First-principles data

According to r²SCAN+U+rVV10, the rubidium lead manganese chloride RbPbMnCl5 in No. 15 has a largest sphere-integrated spin magnetisation of 4.34 Bohr magnetons.
According to DFT (r2SCAN), intermetallic Sr2MgIn3Ga4 in No. 115 has a plasma frequency ω_p of 4.14 eV, a v_F,rms of 7.88 ×10⁵ m/s, an electrical resistivity times electron MFP of 24.6 ×10⁻¹⁶ Ω m², a min. plasma freq. of 2.28 eV, an ω_p,max of 4.81 eV and a product of bulk resistivity and mean free path (ρ_0λ) along the optimal axis of 18.8 ×10⁻¹⁶ Ω m².
According to DFT (r2SCAN), intermetallic Sr3Pt7Ga2 in No. 166 has a ρλ along the worst axis of 29.1 ×10⁻¹⁶ Ω m².
According to DFT (r2SCAN), the scandium ruthenium phosphide Sc2Ru5P3 in No. 36 has a Sc 3d partial density of states at the Fermi level per eV per Sc atom of 0.40, a Ru 4d partial density of states at the Fermi level per eV per Ru atom of 0.54 and a P 3p partial density of states at the Fermi level per eV per P atom of 0.13.